Within GGA-PBEsol, monoclinic HfN4Nb2Zr (P2/m, monoclinic) (+1.6% biaxial strain parallel to (001), zero out-of-plane strain) is found to have a near-Fermi-level density of states (DOS, window half-width ≈ 0.2 eV) of 0.360 states/eV per atom, an energy relative to the unstrained structure of 11.18 meV/atom and an avg. in-plane stress (+ = tension) of 10.21 GPa.